At the hybrid DFT (HSE06) level, MgScZn3(001) surface (space group Cmcm) (4.3 Å film) shows a computed band gap E_g of 0.00 eV.